Calculated properties

We ran LDA on ilmenite-type LiTaO3 (space group R-3) and found that its lowest optical phonon at the zone centre (negative if imaginary) is 120.8 cm⁻¹.

When Al2AsSb (space group P3m1) is calculated with PBE, the lowest optical phonon at the zone centre (negative if imaginary) is 55.50 cm⁻¹.

When LiNbO2 (space group P63/mmc) is calculated with MACE-MPA-0 (machine-learned potential), the lowest optical phonon at the zone centre (negative if imaginary) is 62.98 cm⁻¹.

When rhombohedral ScInN₂ (space group R3̄m) (-4.5% [0001] uniaxial strain, lateral dimensions fixed) is calculated with PBEsol, the lowest optical phonon at the zone centre (negative if imaginary) is 160.0 cm⁻¹ and the mean electronic relative permittivity is 8.926.